{"formula": "Hf₃Fe intermetallic", "sg": "Immm", "xc": "r2SCAN meta-GGA", "mean Bader basin volume (Hf) [Å³]": 18.5, "mean Bader basin volume (Fe) [Å³]": 20.6}
{"formula": "SrNiIrSn₂ intermetallic", "sg": "I-4m2", "xc": "r2SCAN meta-GGA", "mean Bader basin volume (Sr) [Å³]": 19.2, "mean Bader basin volume (Ni) [Å³]": 16.6, "mean Bader basin volume (Ir) [Å³]": 26.1, "mean Bader basin volume (Sn) [Å³]": 24.6}
{"formula": "Y11Co4Ga9", "sg": "Cmmm", "xc": "r2SCAN meta-GGA", "mean Bader basin volume (Y) [Å³]": 16.7, "mean Bader basin volume (Co) [Å³]": 19.8, "mean Bader basin volume (Ga) [Å³]": 26.7}
{"formula": "W₃MnIr₄ intermetallic", "sg": "I4/mmm", "xc": "r2SCAN meta-GGA", "mean Bader basin volume (W) [Å³]": 13.1, "mean Bader basin volume (Mn) [Å³]": 9.7, "mean Bader basin volume (Ir) [Å³]": 16.9}
{"formula": "BaLa₃Ru intermetallic", "sg": "Amm2", "xc": "r2SCAN meta-GGA", "mean Bader basin volume (Ba) [Å³]": 40.1, "mean Bader basin volume (La) [Å³]": 40.4, "mean Bader basin volume (Ru) [Å³]": 34.1}
{"formula": "KAg2Zn2Cl7", "sg": "R32", "xc": "r2SCAN+rVV10", "mean Bader basin volume (K) [Å³]": 20.8, "mean Bader basin volume (Ag) [Å³]": 27.3, "mean Bader basin volume (Zn) [Å³]": 12.5, "mean Bader basin volume (Cl) [Å³]": 33.4}
{"formula": "lanthanum iridium silicide LaIrSi", "sg": "P4/nmm", "xc": "r2SCAN meta-GGA", "mean Bader basin volume (La) [Å³]": 26.8, "mean Bader basin volume (Ir) [Å³]": 20.6, "mean Bader basin volume (Si) [Å³]": 18.9}
{"formula": "CuGeIrS4", "sg": "Imma", "xc": "r2SCAN meta-GGA", "mean Bader basin volume (Cu) [Å³]": 14.3, "mean Bader basin volume (Ge) [Å³]": 11.1, "mean Bader basin volume (Ir) [Å³]": 15.3, "mean Bader basin volume (S) [Å³]": 20.3}
{"formula": "calcium hafnium oxide CaHfO₃", "sg": "Cmcm", "xc": "r2SCAN meta-GGA", "mean Bader basin volume (Ca) [Å³]": 12.2, "mean Bader basin volume (Hf) [Å³]": 9.7, "mean Bader basin volume (O) [Å³]": 14.1}
{"formula": "strontium rhodium niobium oxide Sr₄RhNbO₈", "sg": "Cmmm", "xc": "r2SCAN meta-GGA", "mean Bader basin volume (Sr) [Å³]": 16.6, "mean Bader basin volume (Rh) [Å³]": 11.1, "mean Bader basin volume (Nb) [Å³]": 8.6, "mean Bader basin volume (O) [Å³]": 13.8}
{"formula": "FeVP₂O₈F₂", "sg": "P-1", "xc": "r2SCAN+U", "mean Bader basin volume (Fe) [Å³]": 7.5, "mean Bader basin volume (V) [Å³]": 6.0, "mean Bader basin volume (P) [Å³]": 2.8, "mean Bader basin volume (O) [Å³]": 15.1, "mean Bader basin volume (F) [Å³]": 13.4}
{"formula": "Y2PdSi3", "sg": "P6/mmm", "xc": "r2SCAN meta-GGA", "mean Bader basin volume (Y) [Å³]": 15.5, "mean Bader basin volume (Pd) [Å³]": 23.8, "mean Bader basin volume (Si) [Å³]": 20.6}
{"formula": "Al₉Mg₄CuSi₉O₃₆", "sg": "P2", "xc": "r2SCAN meta-GGA", "mean Bader basin volume (Cu) [Å³]": 19.5, "mean Bader basin volume (Mg) [Å³]": 4.8, "mean Bader basin volume (Al) [Å³]": 3.6, "mean Bader basin volume (Si) [Å³]": 2.7, "mean Bader basin volume (O) [Å³]": 17.4}
{"formula": "samarium oxide Sm₂O₃", "sg": "C2/m", "xc": "r2SCAN meta-GGA", "mean Bader basin volume (Sm) [Å³]": 15.5, "mean Bader basin volume (O) [Å³]": 14.6}
{"formula": "C₇H₈BrNO₂", "sg": "P2₁/c", "xc": "r2SCAN+rVV10", "mean Bader basin volume (C) [Å³]": 9.9, "mean Bader basin volume (H) [Å³]": 4.4, "mean Bader basin volume (O) [Å³]": 16.6, "mean Bader basin volume (N) [Å³]": 12.9, "mean Bader basin volume (Br) [Å³]": 39.8}
{"formula": "Ce₂CoRu intermetallic", "sg": "Pmmn", "xc": "r2SCAN meta-GGA", "mean Bader basin volume (Ce) [Å³]": 21.3, "mean Bader basin volume (Co) [Å³]": 17.8, "mean Bader basin volume (Ru) [Å³]": 23.2}
{"formula": "BaB₂S₄", "sg": "Cccm", "xc": "r2SCAN meta-GGA", "mean Bader basin volume (Ba) [Å³]": 27.4, "mean Bader basin volume (B) [Å³]": 3.8, "mean Bader basin volume (S) [Å³]": 28.6}
{"formula": "Sr2InSn", "sg": "P4/mmm", "xc": "r2SCAN meta-GGA", "mean Bader basin volume (Sr) [Å³]": 21.5, "mean Bader basin volume (In) [Å³]": 42.8, "mean Bader basin volume (Sn) [Å³]": 47.1}
{"formula": "ZnGeAs2", "sg": "P-4m2", "xc": "r2SCAN meta-GGA", "mean Bader basin volume (Zn) [Å³]": 15.6, "mean Bader basin volume (Ge) [Å³]": 19.7, "mean Bader basin volume (As) [Å³]": 27.4}
{"formula": "gallium aluminum germanide GaAlGe", "sg": "F-43m", "xc": "r2SCAN meta-GGA", "mean Bader basin volume (Ga) [Å³]": 21.9, "mean Bader basin volume (Al) [Å³]": 10.5, "mean Bader basin volume (Ge) [Å³]": 27.0}
{"formula": "BaSc2Te4", "sg": "Cmcm", "xc": "r2SCAN+rVV10", "mean Bader basin volume (Ba) [Å³]": 27.6, "mean Bader basin volume (Sc) [Å³]": 12.1, "mean Bader basin volume (Te) [Å³]": 42.9}
{"formula": "potassium copper manganese selenide KCuMnSe₃", "sg": "P2₁/m", "xc": "r2SCAN meta-GGA", "mean Bader basin volume (K) [Å³]": 21.5, "mean Bader basin volume (Cu) [Å³]": 13.1, "mean Bader basin volume (Mn) [Å³]": 10.8, "mean Bader basin volume (Se) [Å³]": 31.3}
{"formula": "ordered Mg₀.₇₅Cd₀.₁₂₅Zn₀.₁₂₅O", "sg": "P4/mmm", "xc": "r2SCAN meta-GGA", "mean Bader basin volume (Mg) [Å³]": 4.6, "mean Bader basin volume (Cd) [Å³]": 12.0, "mean Bader basin volume (Zn) [Å³]": 8.8, "mean Bader basin volume (O) [Å³]": 13.9}
{"formula": "Ba3Ge5", "sg": "Cmcm", "xc": "r2SCAN meta-GGA", "mean Bader basin volume (Ba) [Å³]": 28.9, "mean Bader basin volume (Ge) [Å³]": 29.4}
{"formula": "CaYRh₄Sn₂ intermetallic", "sg": "P-6m2", "xc": "r2SCAN meta-GGA", "mean Bader basin volume (Ca) [Å³]": 13.4, "mean Bader basin volume (Y) [Å³]": 14.7, "mean Bader basin volume (Rh) [Å³]": 21.8, "mean Bader basin volume (Sn) [Å³]": 21.3}
{"formula": "Y₂NiZn₃ intermetallic", "sg": "Pmm2", "xc": "r2SCAN meta-GGA", "mean Bader basin volume (Y) [Å³]": 16.1, "mean Bader basin volume (Ni) [Å³]": 20.3, "mean Bader basin volume (Zn) [Å³]": 21.0}
{"formula": "Sr₂MgAu intermetallic", "sg": "Amm2", "xc": "r2SCAN meta-GGA", "mean Bader basin volume (Sr) [Å³]": 25.2, "mean Bader basin volume (Mg) [Å³]": 32.0, "mean Bader basin volume (Au) [Å³]": 52.5}
{"formula": "Cs6TlAs3", "sg": "P21/m", "xc": "r2SCAN+rVV10", "mean Bader basin volume (Cs) [Å³]": 37.9, "mean Bader basin volume (Tl) [Å³]": 31.4, "mean Bader basin volume (As) [Å³]": 45.1}
{"formula": "ordered W₀.₇₅Mo₀.₂₅Se₂", "sg": "P-6m2", "xc": "r2SCAN+rVV10", "mean Bader basin volume (W) [Å³]": 14.2, "mean Bader basin volume (Mo) [Å³]": 13.8, "mean Bader basin volume (Se) [Å³]": 23.9}
{"formula": "lanthanum gallium selenide LaGaSe₃", "sg": "C2/m", "xc": "r2SCAN+rVV10", "mean Bader basin volume (La) [Å³]": 22.5, "mean Bader basin volume (Ga) [Å³]": 14.1, "mean Bader basin volume (Se) [Å³]": 31.7}
{"formula": "Zr₂AgAl intermetallic", "sg": "I4/mmm", "xc": "r2SCAN meta-GGA", "mean Bader basin volume (Zr) [Å³]": 17.1, "mean Bader basin volume (Ag) [Å³]": 23.4, "mean Bader basin volume (Al) [Å³]": 20.6}
{"formula": "manganese chromium oxide Mn₂CrO₄", "sg": "P-1", "xc": "r2SCAN+U", "mean Bader basin volume (Mn) [Å³]": 9.9, "mean Bader basin volume (Cr) [Å³]": 7.7, "mean Bader basin volume (O) [Å³]": 12.3}